First-principles data

r²SCAN predicts that the (10-10) V4AlC3 MAX phase surface has a WF of 4.24 eV.